formula; symmetry; theory; incompressibility [GPa]
half-Heusler NbCoSb; F-43m; r²SCAN; 168